Calculated properties

At the r²SCAN+rVV10 level, Ca₂Pd₃Cu (101̄7) (space group No. 166) shows a surface energy per unit area of 1.41 J/m^2.

According to DFT (r2SCAN), the (311) surface of HfNi4Pd (space group F-43m) has a surface energy per unit area of 2.40 J/m^2.

At the DFT (r2SCAN) level, Sr₂La₂MgTi₃O₁₂ (1 0 0) (space group No. 1) shows a surface energy per unit area of 1.26 J/m^2.

At the r²SCAN+rVV10 level, 4H-SnS₂ (112̄8) shows a surface energy per unit area of 0.48 J/m^2.

When CdO (Fm-3m) is measured, the mean surface energy is 0.5 J/m² (rough surface enthalpy from heat of dissolution of powder, heat of solution calorimetry). At the DFT (r2SCAN) level, CsCl-type CdO (1 0 0) (remark: perhaps lowered by a distortion) shows a surface energy per unit area of 0.78 J/m^2.

According to DFT (r2SCAN), VFe₂B₄ (1 1 0) (space group No. 71) has a surface energy per unit area of 2.47 J/m^2.

At the r²SCAN+rVV10 level, the (001) surface of Mg4HgSe5 (space group I-4m2) (remark: may be polar) shows a surface energy per unit area of 1.47 J/m^2.

At the DFT (r2SCAN) level, the (11-26) surface of Sc2Ni3Ir (space group R-3m) (no spin) shows a surface energy per unit area of 2.16 J/m^2.

At the r²SCAN+rVV10 level, CaSbS₂Br (0 0 1) (space group No. 12) shows a surface energy per unit area of 0.30 J/m^2.

According to DFT (r2SCAN), the (010) surface of monoclinic NaSbS2 (space group C2/c) has a surface energy per unit area of 0.22 J/m^2.

According to r²SCAN+rVV10, the (0001) surface of In3Te4 (space group P-3m1) has a surface energy per unit area of 0.13 J/m^2.

According to DFT (r2SCAN), TcNi₂ (0 1 5) (space group No. 71) (spin polarisation off) has a surface energy per unit area of 2.73 J/m^2.

According to DFT (r2SCAN), Ra₂Pb(AsO₄)₂ (0001) (space group No. 166) has a surface energy per unit area of 0.41 J/m^2.

At the DFT (r2SCAN) level, HfCu₂P₂ (0001) (space group No. 164) shows a surface energy per unit area of 0.70 J/m^2.

According to r²SCAN+rVV10, the (10-11) surface of Sc2RuZn3 (space group R-3m) has a surface energy per unit area of 1.81 J/m^2.

At the DFT (r2SCAN) level, SrRh₂O₄ (0 1 0) (space group No. 59) (remark: may be polar) shows a surface energy per unit area of 1.87 J/m^2.

At the DFT (r2SCAN) level, Ti₂FeRu₂Rh₃B₂ (2 3 0) (space group No. 55) shows a surface energy per unit area of 2.72 J/m^2.

At the r²SCAN+rVV10 level, Th₂Ag (3 3 2) (space group No. 140) shows a surface energy per unit area of 1.39 J/m^2.

According to r²SCAN+rVV10, Zr₄BN₃ (1 0 0) (space group No. 221) has a surface energy per unit area of 1.83 J/m^2.

According to DFT (r2SCAN), La₂Cu₂Ga (0 1 1) (space group No. 71) has a surface energy per unit area of 0.89 J/m^2.

At the DFT (r2SCAN) level, MgZr₈ (3 0 1) (space group No. 139) shows a surface energy per unit area of 1.56 J/m^2.

According to DFT (r2SCAN), La₂Si (1 1 0) (space group No. 139) has a surface energy per unit area of 0.81 J/m^2.

According to r²SCAN+rVV10, Cu₂HgGeTe₃S (2 0 1̄) (space group No. 8) has a surface energy per unit area of 0.48 J/m^2.

According to DFT (r2SCAN), Cu₂HfSn (1 1 0) (space group No. 225) has a surface energy per unit area of 0.91 J/m^2.